Relaxed structures from a DFT study of these cases:
- a layer of atomic N on the stepped Ru(10-15) surface; 9.9 N atoms/nm²
- subsurface interstitial N under the stepped Ru(10-15) surface
- inward diffusion of N at the stepped Ru(10-15) surface
- outward diffusion of N at the stepped Ru(10-15) surface
- the transition state for diffusion of N into the stepped Ru(10-15) surface

They can include metastable forms, forms that only their symmetry keeps from distorting, and reference structures, such as a clean host or a free molecule. Many lattices were held, and may come from another functional. Learned potentials proposed many of the starting structures, and made any amorphous part.

A slab (10 N and 78 Ru atoms), relaxed in rev-vdW-DF2 with the first 21 atoms held:
88
Lattice="12.5576 0 0 -0.8766 8.0795 0 0 0 23.3" pbc="T T F"
Ru 1.042 0.113 5.5
Ru 0.75 2.806 5.5
Ru 0.458 5.499 5.5
Ru 6.737 2.093 5.634
Ru 6.444 4.787 5.634
Ru 6.152 7.48 5.634
Ru 11.262 1.222 6.303
Ru 10.97 3.915 6.303
Ru 10.678 6.608 6.303
Ru 4.691 0.509 6.437
Ru 4.399 3.202 6.437
Ru 4.107 5.895 6.437
Ru 8.925 2.331 7.106
Ru 8.632 5.024 7.106
Ru 8.34 7.717 7.106
Ru 2.354 1.618 7.24
Ru 2.061 4.311 7.24
Ru 1.769 7.004 7.24
Ru 6.879 0.746 7.909
Ru 6.587 3.439 7.909
Ru 6.295 6.133 7.909
Ru 0.295 0.033 7.943
Ru 0.003 2.722 7.944
Ru -0.292 5.418 7.942
Ru 4.529 1.852 8.664
Ru 4.241 4.543 8.667
Ru 3.948 7.244 8.667
Ru 10.518 1.142 8.78
Ru 10.228 3.837 8.784
Ru 9.937 6.53 8.785
Ru 2.49 0.272 9.514
Ru 2.198 2.959 9.512
Ru 1.898 5.655 9.496
Ru 8.188 2.251 9.597
Ru 7.897 4.949 9.602
Ru 7.604 7.634 9.603
Ru 0.144 1.377 10.235
Ru -0.148 4.076 10.216
Ru -0.439 6.761 10.216
Ru 6.11 0.66 10.42
Ru 5.817 3.358 10.419
Ru 5.521 6.049 10.416
Ru 10.384 2.492 11.062
Ru 10.089 5.185 11.08
Ru 9.795 7.874 11.077
Ru 3.814 1.775 11.243
Ru 3.505 4.477 11.214
Ru 3.215 7.148 11.215
Ru 8.303 0.895 11.839
Ru 8.01 3.6 11.836
Ru 7.73 6.289 11.853
Ru 1.45 2.872 12.046
Ru 1.157 5.576 12.028
Ru 1.736 0.201 12.051
Ru 6.086 2.024 12.744
Ru 5.746 4.668 12.725
Ru 5.441 7.445 12.723
Ru 11.965 1.305 12.802
Ru 11.692 3.988 12.827
Ru 11.403 6.693 12.831
Ru 3.907 0.447 13.519
Ru 3.628 3.095 13.512
Ru 3.278 5.801 13.523
Ru 9.658 2.414 13.591
Ru 9.358 5.106 13.61
Ru 9.068 7.795 13.611
Ru 1.328 4.238 14.276
Ru 1.041 6.912 14.273
Ru 1.682 1.553 14.385
Ru 6.987 6.208 14.439
Ru 7.682 0.829 14.626
Ru 7.397 3.538 14.63
N 9.598 1.041 15.011
N 3.556 1.75 15.031
N 9.335 3.743 15.017
N 8.778 6.403 14.985
Ru 11.782 2.645 15.134
Ru 11.511 5.337 15.106
Ru 11.233 8.037 15.101
Ru 5.035 4.646 15.265
Ru 4.744 7.307 15.263
Ru 5.432 1.96 15.413
N 3.543 5.831 15.52
N 0.265 4.115 15.835
N -0.037 6.8 15.829
N 0.486 1.43 15.893
N 6.567 0.576 16.215
N 6.26 3.543 16.222

A slab (10 N and 78 Ru atoms), relaxed in rev-vdW-DF2 with the first 21 atoms held:
88
Lattice="12.5576 0 0 -0.8766 8.0795 0 0 0 23.3" pbc="T T F"
Ru 1.042 0.113 5.5
Ru 0.75 2.806 5.5
Ru 0.458 5.499 5.5
Ru 6.737 2.093 5.634
Ru 6.444 4.787 5.634
Ru 6.152 7.48 5.634
Ru 11.262 1.222 6.303
Ru 10.97 3.915 6.303
Ru 10.678 6.608 6.303
Ru 4.691 0.509 6.437
Ru 4.399 3.202 6.437
Ru 4.107 5.895 6.437
Ru 8.925 2.331 7.106
Ru 8.632 5.024 7.106
Ru 8.34 7.717 7.106
Ru 2.354 1.618 7.24
Ru 2.061 4.311 7.24
Ru 1.769 7.004 7.24
Ru 6.879 0.746 7.909
Ru 6.587 3.439 7.909
Ru 6.295 6.133 7.909
Ru 0.3 0.032 7.942
Ru 0.005 2.723 7.943
Ru -0.286 5.42 7.942
Ru 4.531 1.853 8.672
Ru 4.239 4.547 8.672
Ru 3.945 7.239 8.662
Ru 10.523 1.144 8.774
Ru 10.229 3.835 8.776
Ru 9.939 6.528 8.773
Ru 2.491 0.269 9.513
Ru 2.2 2.962 9.507
Ru 1.905 5.655 9.511
Ru 8.19 2.248 9.6
Ru 7.897 4.948 9.601
Ru 7.603 7.638 9.595
Ru 0.15 1.378 10.225
Ru -0.143 4.073 10.219
Ru -0.441 6.764 10.22
Ru 6.104 0.656 10.416
Ru 5.815 3.354 10.426
Ru 5.518 6.054 10.417
Ru 10.388 2.488 11.049
Ru 10.096 5.185 11.048
Ru 9.807 7.876 11.045
Ru 3.804 1.773 11.248
Ru 3.512 4.467 11.249
Ru 3.214 7.16 11.236
Ru 8.004 3.592 11.836
Ru 8.293 0.903 11.86
Ru 7.711 6.282 11.86
Ru 1.757 0.19 12.042
Ru 1.467 2.887 12.026
Ru 1.172 5.575 12.039
Ru 6.081 2.027 12.748
Ru 5.79 4.709 12.748
Ru 5.458 7.403 12.723
Ru 11.978 1.3 12.819
Ru 11.695 3.993 12.812
Ru 11.389 6.688 12.819
Ru 3.59 3.113 13.519
Ru 9.11 7.801 13.543
Ru 3.839 0.417 13.587
Ru 9.681 2.421 13.552
Ru 9.395 5.092 13.552
Ru 3.253 5.801 13.589
Ru 1.602 1.549 14.283
Ru 1.31 4.215 14.282
Ru 0.974 6.921 14.292
Ru 7.723 0.856 14.496
Ru 7.142 6.204 14.495
Ru 7.476 3.533 14.624
N 9.802 1.07 14.98
N 9.44 3.745 15.008
N 9.201 6.439 14.974
Ru 11.709 2.631 15.145
Ru 11.423 5.325 15.146
Ru 5.266 2.008 15.213
Ru 4.991 4.553 15.214
Ru 11.1 8.021 15.17
Ru 4.619 7.312 15.265
N 4.109 0.574 15.59
N 3.551 5.704 15.59
N 6.447 7.51 15.726
N 0.494 1.415 15.821
N 0.203 4.106 15.827
N -0.1 6.809 15.842
N 6.256 3.403 16.129

A slab (10 N and 78 Ru atoms), relaxed in rev-vdW-DF2 with the first 21 atoms held:
88
Lattice="12.5576 0 0 -0.8766 8.0795 0 0 0 23.3" pbc="T T F"
Ru 1.042 0.113 5.5
Ru 0.75 2.806 5.5
Ru 0.458 5.499 5.5
Ru 6.737 2.093 5.634
Ru 6.444 4.787 5.634
Ru 6.152 7.48 5.634
Ru 11.262 1.222 6.303
Ru 10.97 3.915 6.303
Ru 10.678 6.608 6.303
Ru 4.691 0.509 6.437
Ru 4.399 3.202 6.437
Ru 4.107 5.895 6.437
Ru 8.925 2.331 7.106
Ru 8.632 5.024 7.106
Ru 8.34 7.717 7.106
Ru 2.354 1.618 7.24
Ru 2.061 4.311 7.24
Ru 1.769 7.004 7.24
Ru 6.879 0.746 7.909
Ru 6.587 3.439 7.909
Ru 6.295 6.133 7.909
Ru 0.293 0.033 7.941
Ru 0.003 2.726 7.95
Ru -0.288 5.415 7.946
Ru 4.537 1.849 8.679
Ru 4.246 4.544 8.661
Ru 3.954 7.245 8.68
Ru 10.521 1.141 8.778
Ru 10.237 3.835 8.779
Ru 9.942 6.534 8.794
Ru 2.488 0.268 9.491
Ru 2.19 2.956 9.491
Ru 1.904 5.656 9.487
Ru 8.183 2.257 9.607
Ru 7.888 4.947 9.603
Ru 7.6 7.634 9.609
Ru 0.15 1.377 10.23
Ru -0.142 4.068 10.245
Ru -0.438 6.766 10.215
Ru 5.823 3.356 10.41
Ru 5.533 6.047 10.418
Ru 6.12 0.662 10.461
Ru 10.375 2.481 11.06
Ru 10.079 5.189 11.051
Ru 9.776 7.881 11.071
Ru 3.796 1.75 11.239
Ru 3.504 4.46 11.201
Ru 3.207 7.18 11.234
Ru 8.318 0.91 11.83
Ru 8.024 3.601 11.876
Ru 7.729 6.306 11.882
Ru 1.753 0.198 12.022
Ru 1.17 5.553 12.038
Ru 1.441 2.874 12.073
Ru 5.72 4.704 12.722
Ru 12.021 1.303 12.791
Ru 6.006 2.008 12.779
Ru 11.664 3.99 12.75
Ru 11.426 6.689 12.772
Ru 5.423 7.4 12.777
Ru 3.699 3.147 13.492
Ru 3.408 5.768 13.477
Ru 3.983 0.42 13.573
Ru 9.672 2.503 13.555
Ru 9.373 5.125 13.559
Ru 9.087 7.775 13.628
Ru 0.984 6.868 14.282
Ru 1.584 1.504 14.378
Ru 7.374 3.533 14.41
Ru 1.265 4.223 14.406
Ru 7.073 6.239 14.428
Ru 7.81 0.875 14.529
N 3.081 4.409 14.92
N 9.747 1.199 14.961
Ru 11.463 5.372 15.032
N 2.801 0.179 15.115
Ru 11.752 2.61 15.112
Ru 11.172 7.914 15.071
N 9.771 6.435 15.163
Ru 5.378 1.921 15.416
Ru 4.993 4.624 15.419
Ru 4.772 7.345 15.419
N 6.96 4.844 15.706
N 0.364 1.275 15.905
N 0.043 4.147 15.907
N 6.729 0.716 16.074
N 4.787 3.041 16.59
N 4.425 6.13 16.592

A slab (10 N and 78 Ru atoms), relaxed in rev-vdW-DF2 with the first 21 atoms held:
88
Lattice="12.5576 0 0 -0.8766 8.0795 0 0 0 23.3" pbc="T T F"
Ru 1.042 0.113 5.5
Ru 0.75 2.806 5.5
Ru 0.458 5.499 5.5
Ru 6.737 2.093 5.634
Ru 6.444 4.787 5.634
Ru 6.152 7.48 5.634
Ru 11.262 1.222 6.303
Ru 10.97 3.915 6.303
Ru 10.678 6.608 6.303
Ru 4.691 0.509 6.437
Ru 4.399 3.202 6.437
Ru 4.107 5.895 6.437
Ru 8.925 2.331 7.106
Ru 8.632 5.024 7.106
Ru 8.34 7.717 7.106
Ru 2.354 1.618 7.24
Ru 2.061 4.311 7.24
Ru 1.769 7.004 7.24
Ru 6.879 0.746 7.909
Ru 6.587 3.439 7.909
Ru 6.295 6.133 7.909
Ru 0.299 0.034 7.944
Ru 0.008 2.721 7.943
Ru -0.289 5.419 7.946
Ru 4.531 1.852 8.669
Ru 4.239 4.542 8.665
Ru 3.946 7.249 8.666
Ru 10.524 1.146 8.777
Ru 10.237 3.831 8.785
Ru 9.95 6.531 8.782
Ru 2.498 0.273 9.52
Ru 2.21 2.96 9.521
Ru 1.896 5.656 9.493
Ru 8.19 2.252 9.594
Ru 7.901 4.942 9.605
Ru 7.608 7.638 9.598
Ru 0.157 1.377 10.248
Ru -0.144 4.077 10.222
Ru -0.43 6.76 10.231
Ru 6.122 0.662 10.439
Ru 5.829 3.363 10.435
Ru 5.519 6.049 10.404
Ru 10.095 5.182 11.049
Ru 10.375 2.489 11.085
Ru 9.801 7.878 11.055
Ru 3.505 4.484 11.227
Ru 3.214 7.15 11.231
Ru 3.817 1.772 11.263
Ru 8.304 0.895 11.82
Ru 7.71 6.295 11.838
Ru 8.005 3.585 11.853
Ru 1.751 0.191 12.074
Ru 1.465 2.875 12.064
Ru 1.178 5.585 12.052
Ru 6.09 2.024 12.732
Ru 5.737 4.674 12.708
Ru 5.436 7.439 12.72
Ru 11.99 1.306 12.777
Ru 11.714 3.981 12.804
Ru 11.397 6.698 12.803
Ru 3.631 3.087 13.529
Ru 9.334 5.14 13.526
Ru 9.092 7.719 13.55
Ru 3.889 0.449 13.569
Ru 9.679 2.414 13.613
Ru 3.274 5.812 13.557
Ru 1.252 4.241 14.332
Ru 7.057 6.202 14.319
Ru 0.983 6.882 14.292
Ru 1.672 1.572 14.366
Ru 7.751 0.768 14.574
Ru 7.52 3.638 14.614
N 9.723 0.915 14.963
N 9.678 3.891 15.035
N 3.586 1.779 15.058
Ru 11.73 2.719 15.079
Ru 11.36 5.253 15.051
Ru 11.156 8.047 15.11
Ru 5.118 4.568 15.219
Ru 4.79 7.435 15.246
Ru 5.518 1.977 15.387
N 3.791 5.869 15.523
N 0.382 1.527 15.839
N -0.207 6.679 15.79
N 6.679 0.635 16.229
N 6.392 3.542 16.203
N 1.718 4.209 16.286
N 1.941 4.165 17.387

A slab (10 N and 78 Ru atoms), relaxed in rev-vdW-DF2 with the first 21 atoms held:
88
Lattice="12.5576 0 0 -0.8766 8.0795 0 0 0 23.3" pbc="T T F"
Ru 1.042 0.113 5.5
Ru 0.75 2.806 5.5
Ru 0.458 5.499 5.5
Ru 6.737 2.093 5.634
Ru 6.444 4.787 5.634
Ru 6.152 7.48 5.634
Ru 11.262 1.222 6.303
Ru 10.97 3.915 6.303
Ru 10.678 6.608 6.303
Ru 4.691 0.509 6.437
Ru 4.399 3.202 6.437
Ru 4.107 5.895 6.437
Ru 8.925 2.331 7.106
Ru 8.632 5.024 7.106
Ru 8.34 7.717 7.106
Ru 2.354 1.618 7.24
Ru 2.061 4.311 7.24
Ru 1.769 7.004 7.24
Ru 6.879 0.746 7.909
Ru 6.587 3.439 7.909
Ru 6.295 6.133 7.909
Ru 0.298 0.032 7.946
Ru 0.006 2.724 7.946
Ru -0.291 5.418 7.943
Ru 4.532 1.851 8.664
Ru 4.238 4.542 8.667
Ru 3.947 7.248 8.661
Ru 10.52 1.146 8.78
Ru 10.234 3.836 8.788
Ru 9.949 6.531 8.792
Ru 2.494 0.271 9.517
Ru 2.2 2.957 9.515
Ru 1.897 5.657 9.49
Ru 8.196 2.246 9.596
Ru 7.907 4.945 9.601
Ru 7.607 7.645 9.601
Ru 0.15 1.377 10.237
Ru -0.146 4.075 10.226
Ru -0.434 6.763 10.227
Ru 6.125 0.67 10.432
Ru 5.823 3.352 10.422
Ru 5.524 6.051 10.415
Ru 10.379 2.501 11.093
Ru 10.103 5.188 11.066
Ru 9.8 7.879 11.068
Ru 3.808 1.784 11.244
Ru 3.482 4.483 11.206
Ru 3.222 7.14 11.215
Ru 8.031 3.593 11.847
Ru 7.738 6.309 11.809
Ru 8.301 0.908 11.859
Ru 1.177 5.58 12.026
Ru 1.741 0.199 12.055
Ru 1.454 2.866 12.06
Ru 6.047 1.998 12.683
Ru 5.693 4.676 12.715
Ru 5.44 7.477 12.713
Ru 11.984 1.319 12.79
Ru 11.719 4.001 12.817
Ru 11.383 6.696 12.834
Ru 3.923 0.424 13.516
Ru 3.647 3.11 13.539
Ru 9.08 7.717 13.547
Ru 9.736 2.407 13.65
Ru 9.363 5.101 13.634
Ru 3.293 5.795 13.562
N 7.444 4.353 13.676
Ru 1.356 4.26 14.288
Ru 7.018 6.23 14.323
Ru 1.004 6.924 14.271
Ru 1.695 1.545 14.422
Ru 7.809 0.848 14.651
N 9.804 0.899 14.977
N 3.595 1.72 15.011
N 9.869 3.808 15.148
Ru 11.469 5.351 15.128
Ru 11.141 8.059 15.12
Ru 11.821 2.698 15.179
Ru 5.141 4.623 15.298
Ru 4.849 7.289 15.25
Ru 5.479 1.994 15.357
Ru 7.805 3.561 15.358
N 3.676 5.783 15.561
N -0.094 6.842 15.818
N 0.486 1.446 15.91
N 0.329 4.172 15.851
N 6.609 0.588 16.166
N 6.229 3.468 16.41

A slab (10 N and 78 Ru atoms), relaxed in rev-vdW-DF2 with the first 21 atoms held:
88
Lattice="12.5576 0 0 -0.8766 8.0795 0 0 0 23.3" pbc="T T F"
Ru 1.042 0.113 5.5
Ru 0.75 2.806 5.5
Ru 0.458 5.499 5.5
Ru 6.737 2.093 5.634
Ru 6.444 4.787 5.634
Ru 6.152 7.48 5.634
Ru 11.262 1.222 6.303
Ru 10.97 3.915 6.303
Ru 10.678 6.608 6.303
Ru 4.691 0.509 6.437
Ru 4.399 3.202 6.437
Ru 4.107 5.895 6.437
Ru 8.925 2.331 7.106
Ru 8.632 5.024 7.106
Ru 8.34 7.717 7.106
Ru 2.354 1.618 7.24
Ru 2.061 4.311 7.24
Ru 1.769 7.004 7.24
Ru 6.879 0.746 7.909
Ru 6.587 3.439 7.909
Ru 6.295 6.133 7.909
Ru 0.294 0.031 7.947
Ru 0.005 2.723 7.947
Ru -0.294 5.418 7.94
Ru 4.528 1.853 8.677
Ru 4.238 4.537 8.667
Ru 3.943 7.251 8.665
Ru 10.527 1.146 8.778
Ru 10.234 3.832 8.779
Ru 9.949 6.53 8.785
Ru 2.481 0.286 9.508
Ru 2.195 2.945 9.51
Ru 1.883 5.652 9.498
Ru 8.188 2.251 9.591
Ru 7.902 4.944 9.604
Ru 7.608 7.638 9.604
Ru 0.151 1.378 10.245
Ru -0.145 4.076 10.219
Ru -0.434 6.762 10.223
Ru 6.126 0.67 10.436
Ru 5.834 3.351 10.437
Ru 5.547 6.052 10.364
Ru 10.382 2.489 11.087
Ru 10.092 5.18 11.057
Ru 9.8 7.877 11.058
Ru 3.507 4.472 11.21
Ru 3.219 7.157 11.207
Ru 3.813 1.775 11.286
Ru 8.303 0.899 11.832
Ru 8.01 3.598 11.831
Ru 7.738 6.289 11.845
Ru 1.132 5.577 12.038
Ru 1.759 0.19 12.066
Ru 1.462 2.887 12.076
N 4.299 5.916 12.422
Ru 6.114 2.025 12.747
Ru 11.993 1.308 12.791
Ru 11.699 3.981 12.808
Ru 5.809 4.623 12.804
Ru 11.379 6.69 12.825
Ru 5.496 7.505 12.804
Ru 9.349 5.164 13.538
Ru 9.068 7.742 13.541
Ru 3.885 0.436 13.611
Ru 9.698 2.418 13.62
Ru 3.597 3.106 13.613
Ru 3.147 5.803 13.984
Ru 1.258 4.224 14.323
Ru 0.937 6.926 14.307
Ru 1.682 1.542 14.418
Ru 7.089 6.222 14.388
Ru 7.822 0.792 14.632
Ru 7.517 3.599 14.63
N 9.886 0.953 14.988
N 9.555 3.893 14.989
N 3.635 1.757 15.07
Ru 11.39 5.311 15.12
Ru 11.098 8.031 15.117
Ru 11.756 2.628 15.171
Ru 5.564 1.971 15.422
Ru 5.195 4.575 15.367
Ru 4.886 7.427 15.37
N 3.863 5.871 15.774
N -0.174 6.789 15.839
N 0.456 1.406 15.901
N 0.198 4.113 15.877
N 6.777 0.67 16.278
N 6.47 3.503 16.277

A slab (10 N and 78 Ru atoms), relaxed in rev-vdW-DF2 with the first 21 atoms held:
88
Lattice="12.5576 0 0 -0.8766 8.0795 0 0 0 23.3" pbc="T T F"
Ru 1.042 0.113 5.5
Ru 0.75 2.806 5.5
Ru 0.458 5.499 5.5
Ru 6.737 2.093 5.634
Ru 6.444 4.787 5.634
Ru 6.152 7.48 5.634
Ru 11.262 1.222 6.303
Ru 10.97 3.915 6.303
Ru 10.678 6.608 6.303
Ru 4.691 0.509 6.437
Ru 4.399 3.202 6.437
Ru 4.107 5.895 6.437
Ru 8.925 2.331 7.106
Ru 8.632 5.024 7.106
Ru 8.34 7.717 7.106
Ru 2.354 1.618 7.24
Ru 2.061 4.311 7.24
Ru 1.769 7.004 7.24
Ru 6.879 0.746 7.909
Ru 6.587 3.439 7.909
Ru 6.295 6.133 7.909
Ru 0.007 2.723 7.947
Ru -0.292 5.416 7.945
Ru 0.293 0.035 7.95
Ru 4.532 1.854 8.677
Ru 4.236 4.543 8.665
Ru 3.943 7.251 8.661
Ru 10.526 1.147 8.777
Ru 10.235 3.832 8.781
Ru 9.951 6.531 8.785
Ru 2.48 0.258 9.499
Ru 2.194 2.957 9.524
Ru 1.89 5.653 9.491
Ru 8.184 2.259 9.597
Ru 7.898 4.941 9.606
Ru 7.611 7.64 9.6
Ru 0.143 1.375 10.241
Ru -0.147 4.074 10.222
Ru -0.437 6.758 10.229
Ru 6.13 0.643 10.432
Ru 5.875 3.366 10.404
Ru 5.522 6.082 10.395
Ru 10.377 2.486 11.098
Ru 10.093 5.184 11.061
Ru 9.812 7.881 11.053
Ru 3.208 7.142 11.227
Ru 3.767 1.694 11.255
Ru 3.463 4.524 11.257
Ru 8.307 0.915 11.83
Ru 8.048 3.598 11.836
Ru 7.71 6.297 11.848
Ru 1.173 5.569 12.043
Ru 1.758 0.199 12.067
Ru 1.418 2.869 12.082
N 4.731 3.207 12.228
Ru 5.8 4.809 12.737
Ru 5.459 7.453 12.749
Ru 11.984 1.299 12.804
Ru 6.175 1.97 12.819
Ru 11.7 3.988 12.82
Ru 11.371 6.683 12.826
Ru 9.34 5.168 13.544
Ru 9.069 7.738 13.53
Ru 3.871 0.396 13.627
Ru 9.691 2.422 13.641
Ru 3.242 5.841 13.633
Ru 3.514 3.092 13.768
Ru 1.294 4.251 14.316
Ru 0.957 6.899 14.29
Ru 1.657 1.507 14.424
Ru 7.078 6.218 14.38
Ru 7.8 0.767 14.646
Ru 7.498 3.639 14.669
N 9.842 0.933 14.981
N 9.538 3.908 15.004
N 3.606 1.682 15.138
Ru 11.379 5.307 15.121
Ru 11.092 8.017 15.119
Ru 11.779 2.636 15.169
Ru 5.12 4.584 15.312
Ru 4.819 7.403 15.297
Ru 5.544 1.954 15.46
N 3.751 5.868 15.584
N -0.156 6.779 15.82
N 0.435 1.39 15.915
N 0.218 4.127 15.859
N 6.735 0.608 16.267
N 6.388 3.537 16.274

A slab (10 N and 78 Ru atoms), relaxed in rev-vdW-DF2 with the first 21 atoms held:
88
Lattice="12.5576 0 0 -0.8766 8.0795 0 0 0 23.3" pbc="T T F"
Ru 1.042 0.113 5.5
Ru 0.75 2.806 5.5
Ru 0.458 5.499 5.5
Ru 6.737 2.093 5.634
Ru 6.444 4.787 5.634
Ru 6.152 7.48 5.634
Ru 11.262 1.222 6.303
Ru 10.97 3.915 6.303
Ru 10.678 6.608 6.303
Ru 4.691 0.509 6.437
Ru 4.399 3.202 6.437
Ru 4.107 5.895 6.437
Ru 8.925 2.331 7.106
Ru 8.632 5.024 7.106
Ru 8.34 7.717 7.106
Ru 2.354 1.618 7.24
Ru 2.061 4.311 7.24
Ru 1.769 7.004 7.24
Ru 6.879 0.746 7.909
Ru 6.587 3.439 7.909
Ru 6.295 6.133 7.909
Ru -0.293 5.418 7.948
Ru 0.293 0.032 7.951
Ru 0.005 2.723 7.952
Ru 4.518 1.852 8.646
Ru 4.227 4.554 8.663
Ru 3.936 7.232 8.661
Ru 10.517 1.145 8.79
Ru 10.227 3.832 8.793
Ru 9.955 6.53 8.794
Ru 2.48 0.252 9.515
Ru 2.185 2.979 9.515
Ru 1.888 5.654 9.497
Ru 8.204 2.253 9.619
Ru 7.912 4.938 9.619
Ru 7.617 7.647 9.619
Ru 0.142 1.378 10.25
Ru -0.156 4.075 10.232
Ru -0.438 6.76 10.233
Ru 6.157 0.578 10.369
Ru 5.845 3.449 10.369
Ru 5.513 6.049 10.446
Ru 10.383 2.492 11.132
Ru 10.096 5.182 11.088
Ru 9.804 7.877 11.087
Ru 3.671 1.762 11.222
Ru 3.497 4.498 11.238
Ru 3.213 7.13 11.236
N 5.539 1.963 11.535
Ru 8.32 0.901 11.886
Ru 8.026 3.598 11.884
Ru 7.707 6.287 11.871
Ru 1.762 0.194 12.076
Ru 1.469 2.883 12.084
Ru 1.179 5.578 12.054
Ru 12.002 1.311 12.815
Ru 11.721 3.989 12.839
Ru 5.76 4.698 12.775
Ru 11.403 6.688 12.844
Ru 5.467 7.422 12.771
Ru 6.345 2.051 13.216
Ru 3.941 0.44 13.59
Ru 3.657 3.112 13.594
Ru 9.369 5.179 13.585
Ru 3.294 5.808 13.581
Ru 9.096 7.73 13.585
Ru 9.705 2.42 13.689
Ru 1.352 4.246 14.304
Ru 1.03 6.917 14.29
Ru 1.747 1.548 14.409
Ru 7.095 6.222 14.382
Ru 7.907 0.733 14.837
Ru 7.583 3.678 14.839
N 9.931 0.941 15.039
N 9.606 3.914 15.046
N 3.693 1.759 15.068
Ru 11.458 5.323 15.126
Ru 11.175 8.036 15.125
Ru 11.83 2.645 15.179
Ru 5.098 4.591 15.311
Ru 4.791 7.386 15.305
Ru 5.573 1.97 15.637
N 3.72 5.856 15.586
N -0.078 6.797 15.825
N 0.53 1.416 15.897
N 0.292 4.13 15.857
N 6.702 0.506 16.356
N 6.361 3.64 16.365

A slab (10 N and 78 Ru atoms), relaxed in rev-vdW-DF2 with the first 21 atoms held:
88
Lattice="12.5576 0 0 -0.8766 8.0795 0 0 0 23.3" pbc="T T F"
Ru 1.042 0.113 5.5
Ru 0.75 2.806 5.5
Ru 0.458 5.499 5.5
Ru 6.737 2.093 5.634
Ru 6.444 4.787 5.634
Ru 6.152 7.48 5.634
Ru 11.262 1.222 6.303
Ru 10.97 3.915 6.303
Ru 10.678 6.608 6.303
Ru 4.691 0.509 6.437
Ru 4.399 3.202 6.437
Ru 4.107 5.895 6.437
Ru 8.925 2.331 7.106
Ru 8.632 5.024 7.106
Ru 8.34 7.717 7.106
Ru 2.354 1.618 7.24
Ru 2.061 4.311 7.24
Ru 1.769 7.004 7.24
Ru 6.879 0.746 7.909
Ru 6.587 3.439 7.909
Ru 6.295 6.133 7.909
Ru -0.058 2.716 7.935
Ru 0.298 0.029 7.955
Ru -0.292 5.423 7.955
Ru 4.539 1.848 8.682
Ru 4.242 4.547 8.672
Ru 3.943 7.247 8.682
Ru 10.517 1.142 8.79
Ru 10.227 3.835 8.793
Ru 9.955 6.531 8.797
Ru 2.07 2.95 9.291
Ru 2.499 0.275 9.537
Ru 1.899 5.657 9.513
Ru 8.192 2.251 9.604
Ru 7.897 4.947 9.615
Ru 7.619 7.637 9.607
Ru -0.158 4.082 10.238
Ru 0.136 1.372 10.252
Ru -0.428 6.763 10.252
Ru 5.536 6.046 10.418
Ru 6.149 0.663 10.454
Ru 5.843 3.363 10.468
N 2.759 3.018 11.011
Ru 10.388 2.492 11.118
Ru 10.102 5.184 11.076
Ru 9.808 7.876 11.076
Ru 3.193 7.152 11.258
Ru 3.632 4.637 11.442
Ru 3.98 1.652 11.453
Ru 8.324 0.9 11.847
Ru 8.027 3.593 11.855
Ru 7.715 6.294 11.859
Ru 1.773 0.198 12.117
Ru 1.184 5.597 12.106
Ru 1.391 2.871 12.308
Ru 11.988 1.3 12.82
Ru 6.177 2.027 12.806
Ru 11.708 4.002 12.844
Ru 5.806 4.66 12.798
Ru 5.456 7.445 12.787
Ru 11.391 6.693 12.851
Ru 9.341 5.176 13.552
Ru 9.062 7.734 13.561
Ru 3.92 0.419 13.683
Ru 9.708 2.419 13.675
Ru 3.643 3.104 13.726
Ru 3.267 5.85 13.713
Ru 1.31 4.286 14.415
Ru 7.076 6.228 14.371
Ru 0.974 6.918 14.356
Ru 1.707 1.528 14.528
Ru 7.805 0.763 14.655
Ru 7.501 3.62 14.661
N 9.862 0.927 15.016
N 9.539 3.923 15.013
Ru 11.381 5.314 15.142
Ru 11.091 8.039 15.148
N 3.627 1.708 15.178
Ru 11.805 2.647 15.201
Ru 5.155 4.565 15.336
Ru 4.843 7.416 15.338
Ru 5.566 1.973 15.467
N 3.826 5.854 15.67
N 0.204 4.143 15.934
N -0.173 6.791 15.857
N 0.447 1.396 15.973
N 6.747 0.63 16.298
N 6.436 3.53 16.304
